monoclinic AlSc₆N₇ in #12 by PBEsol -> a 13.64 Å, lattice constant b 3.122 Å, c-axis lattice parameter 7.646 Å, crystallographic density Dx 4.347 g/cm³, mean nearest-neighbour distance 2.184 Å, cell angle beta (conventional cell) 112.2 deg